DFT results

crystal & symmetry & case & method & remark & result & observed \\
\hline
Ni$_3$Ru$_2$CoGeSi$_5$ & P4mm & - & r2SCAN & - & D$_{calc}$ 7.404 g/cm^3; average nearest-neighbor distance ⟨d$_{NN}$⟩ 2.333 Å; a 3.124 Å; c 14.95 Å; ⟨d$_{NN}$⟩ (Ru site, 12-fold coordination) 2.711 Å & - \\
Co$_8$V$_3$Ti & P$\bar{4}$m2 & - & r2SCAN & - & D$_{calc}$ 7.772 g/cm^3; average nearest-neighbor distance ⟨d$_{NN}$⟩ 2.450 Å; a 4.660 Å; c 6.614 Å; ⟨d$_{NN}$⟩ (Co site, 6-fold coordination) 2.333 Å & - \\
ordered Ta$_{0.5}$Nb$_{0.5}$ & P4/nmm & - & r2SCAN & - & D$_{calc}$ 12.63 g/cm^3; average nearest-neighbor distance ⟨d$_{NN}$⟩ 2.855 Å & - \\
V$_3$N & P6$_3$22 & - & r2SCAN & - & D$_{calc}$ 6.078 g/cm^3; average nearest-neighbor distance ⟨d$_{NN}$⟩ 1.963 Å; a 4.805 Å; c 4.560 Å; ⟨d$_{NN}$⟩ (V site, 2-fold coordination) 1.963 Å & V3N (hexagonal): density 5.99 g/cm³ \\
Zn$_3$La$_4$ & R$\bar{3}$ & - & PBEsol & - & D$_{calc}$ 6.889 g/cm^3; average nearest-neighbor distance ⟨d$_{NN}$⟩ 3.166 Å; a 13.98 Å; c 6.424 Å; ⟨d$_{NN}$⟩ (Zn site, 10-fold coordination) 3.280 Å & - \\
Pt$_2$ZrLaGe$_2$ & P$\bar{3}$m1 & - & r2SCAN & - & D$_{calc}$ 10.51 g/cm^3; average nearest-neighbor distance ⟨d$_{NN}$⟩ 2.711 Å; a 4.369 Å; c 7.319 Å; ⟨d$_{NN}$⟩ (Pt site, 7-fold coordination) 2.744 Å & - \\
Ag$_5$Co$_6$Nb & Cmmm & - & PBEsol & - & D$_{calc}$ 10.09 g/cm^3; average nearest-neighbor distance ⟨d$_{NN}$⟩ 2.620 Å; a 3.821 Å; length of lattice vector b 11.45 Å; c 7.423 Å; average distance from the Ag site to its first coordination shell 2.753 Å & - \\
UAu2 & Cmcm & - & PBEsol & - & D$_{calc}$ 16.77 g/cm^3; average nearest-neighbor distance ⟨d$_{NN}$⟩ 2.875 Å; a 4.493 Å; length of lattice vector b 9.795 Å; c 5.688 Å; average distance from the Au site to its first coordination shell 2.981 Å & - \\
Hf$_3$Ge$_4$ & Cmcm & - & r2SCAN & - & D$_{calc}$ 10.76 g/cm^3; average nearest-neighbor distance ⟨d$_{NN}$⟩ 2.694 Å; a 3.719 Å; length of lattice vector b 9.963 Å; c 13.77 Å; average distance from the Hf site to its first coordination shell 2.806 Å & - \\
Fe2Pt3Al & Cmmm & spins alternating (100) planes & PBEsol & - & D$_{calc}$ 14.69 g/cm^3; average nearest-neighbor distance ⟨d$_{NN}$⟩ 2.632 Å & - \\
NiNa$_2$S$_2$ & Ibam & - & PBEsol & not the ground state & D$_{calc}$ 2.940 g/cm^3; average nearest-neighbor distance ⟨d$_{NN}$⟩ 2.455 Å; a 6.106 Å; length of lattice vector b 11.27 Å; c 5.543 Å; ⟨d$_{NN}$⟩ (Ni site, 4-fold coordination) 2.227 Å & - \\
Cu$_4$PtSr & P$\bar{6}$m2 & - & r2SCAN & - & D$_{calc}$ 9.118 g/cm^3; average nearest-neighbor distance ⟨d$_{NN}$⟩ 2.618 Å; a 5.245 Å; c 4.104 Å; ⟨d$_{NN}$⟩ (Pt site, 6-fold coordination) 2.576 Å & - \\
C$_8$H$_7$AsO$_2$ & P2$_1$ & - & r²SCAN+D3(BJ) & - & D$_{calc}$ 1.741 g/cm^3; average nearest-neighbor distance ⟨d$_{NN}$⟩ 1.186 Å; a 4.241 Å; length of lattice vector b 7.439 Å; c 12.84 Å; lattice angle β of the conventional cell 98.56 degrees & - \\
YSb$_2$O$_4$Cl & P4/mmm & - & r2SCAN & - & D$_{calc}$ 5.756 g/cm^3; average nearest-neighbor distance ⟨d$_{NN}$⟩ 2.321 Å; a 3.769 Å; c 8.773 Å; ⟨d$_{NN}$⟩ (Y site, 8-fold coordination) 2.350 Å & - \\
CrScO$_4$ & Cmcm & - & r2SCAN & - & D$_{calc}$ 3.427 g/cm^3; average nearest-neighbor distance ⟨d$_{NN}$⟩ 1.765 Å; a 5.652 Å; length of lattice vector b 8.392 Å; c 6.578 Å; d$_{min}$(Cr–any atom) 1.668 Å & - \\
ReIr3 & P63/mmc & - & PBEsol & - & D$_{calc}$ 22.45 g/cm^3; average nearest-neighbor distance ⟨d$_{NN}$⟩ 2.687 Å; a 5.471 Å; c 4.353 Å; ⟨d$_{NN}$⟩ (Re site, 12-fold coordination) 2.711 Å & - \\
Zr4CoSe8 & C2/m & - & r2SCAN & - & D$_{calc}$ 5.808 g/cm^3; average nearest-neighbor distance ⟨d$_{NN}$⟩ 2.639 Å; a 12.27 Å; length of lattice vector b 7.540 Å; c 8.942 Å; lattice angle β of the conventional cell 133.1 degrees & - \\
BaAgCl6 & C2/m & - & PBEsol & - & D$_{calc}$ 3.786 g/cm^3; average nearest-neighbor distance ⟨d$_{NN}$⟩ 2.527 Å; a 7.539 Å; length of lattice vector b 9.466 Å; c 6.030 Å; lattice angle β of the conventional cell 111.0 degrees & - \\
HgPb$_3$SSe$_3$ & Cm & - & HSE06 & - & D$_{calc}$ 7.665 g/cm^3; average nearest-neighbor distance ⟨d$_{NN}$⟩ 2.678 Å; a 15.52 Å; length of lattice vector b 4.397 Å; c 7.136 Å; lattice angle β of the conventional cell 103.8 degrees & - \\
C$_{18}$H$_{10}$F$_2$N$_2$S$_4$ & P$\bar{1}$ & - & r²SCAN+D3(BJ) & - & D$_{calc}$ 1.745 g/cm^3; average nearest-neighbor distance ⟨d$_{NN}$⟩ 1.243 Å; a 4.264 Å; length of lattice vector b 7.734 Å; c 12.61 Å; average distance from the S site to its first coordination shell 1.736 Å & - \\
NiPt$_2$La & P4/mmm & - & r2SCAN & - & D$_{calc}$ 13.79 g/cm^3; average nearest-neighbor distance ⟨d$_{NN}$⟩ 2.895 Å; a 4.094 Å; c 4.223 Å; ⟨d$_{NN}$⟩ (La site, 12-fold coordination) 2.926 Å & - \\
C20H8Br2Mn2O8S2 & P-1 & - & r²SCAN+rVV10 & - & D$_{calc}$ 2.162 g/cm^3; average nearest-neighbor distance ⟨d$_{NN}$⟩ 1.241 Å; a 8.189 Å; length of lattice vector b 8.751 Å; c 9.294 Å; average distance from the Br site to its first coordination shell 1.903 Å & - \\
PtTe & P4$_2$/m & - & r2SCAN & - & D$_{calc}$ 11.13 g/cm^3; average nearest-neighbor distance ⟨d$_{NN}$⟩ 2.604 Å; a 7.213 Å; c 7.402 Å; ⟨d$_{NN}$⟩ (Te site, 4-fold coordination) 2.618 Å & - \\
cobalt mononitride & P$\bar{6}$m2 & - & r2SCAN & - & D$_{calc}$ 7.660 g/cm^3; average nearest-neighbor distance ⟨d$_{NN}$⟩ 2.003 Å; a 2.678 Å; c 2.547 Å; d$_{min}$(Co–any atom) 2.003 Å & - \\
ZrNb$_2$Se$_4$Te$_2$ & P$\bar{3}$m1 & - & r²SCAN+D3(BJ) & - & D$_{calc}$ 6.314 g/cm^3; average nearest-neighbor distance ⟨d$_{NN}$⟩ 2.672 Å; a 3.652 Å; c 19.31 Å; ⟨d$_{NN}$⟩ (Nb site, 6-fold coordination) 2.710 Å & - \\
Ga$_6$O & R$\bar{3}$m & - & r2SCAN & - & D$_{calc}$ 5.049 g/cm^3; average nearest-neighbor distance ⟨d$_{NN}$⟩ 2.100 Å; a 7.335 Å; c 18.39 Å; average distance from the Ga site to its first coordination shell 2.479 Å & - \\
Mn$_7$Ir & Fm$\bar{3}$m & under uniaxial strain of -1% in the [001] direction & PBEsol & - & D$_{calc}$ 11.00 g/cm^3; average nearest-neighbor distance ⟨d$_{NN}$⟩ 2.482 Å; minimum distance from Ir to its nearest neighbors 2.482 Å; maximum first-shell bond length around iridium 2.499 Å; average lateral strain 0.362 % & - \\
Ag2CuAsSe4 & Aem2 & - & PBEsol & - & D$_{calc}$ 5.906 g/cm^3; average nearest-neighbor distance ⟨d$_{NN}$⟩ 2.411 Å; a 8.173 Å; length of lattice vector b 8.817 Å; c 10.46 Å & - \\
PbRhSc & Pnma & - & r2SCAN & - & D$_{calc}$ 9.654 g/cm^3; average nearest-neighbor distance ⟨d$_{NN}$⟩ 2.722 Å; a 6.891 Å; length of lattice vector b 4.456 Å; c 7.956 Å; ⟨d$_{NN}$⟩ (Pb site, 4-fold coordination) 2.751 Å & - \\
SnBa$_2$As$_2$ & Immm & - & r2SCAN & - & D$_{calc}$ 5.833 g/cm^3; average nearest-neighbor distance ⟨d$_{NN}$⟩ 3.022 Å; a 4.730 Å; length of lattice vector b 6.582 Å; c 9.936 Å; ⟨d$_{NN}$⟩ (As site, 9-fold coordination) 3.272 Å & - \\
C7H5Sb & Pc & - & r²SCAN+D3(BJ) & - & D$_{calc}$ 2.066 g/cm^3; average nearest-neighbor distance ⟨d$_{NN}$⟩ 1.188 Å; a 3.986 Å; length of lattice vector b 5.761 Å; c 15.16 Å; lattice angle β of the conventional cell 103.1 degrees & - \\
Al$_5$Ru$_2$Ta & I4/mmm & - & r2SCAN & - & D$_{calc}$ 7.258 g/cm^3; average nearest-neighbor distance ⟨d$_{NN}$⟩ 2.557 Å; a 4.125 Å; c 13.93 Å; ⟨d$_{NN}$⟩ (Ru site, 12-fold coordination) 2.670 Å & - \\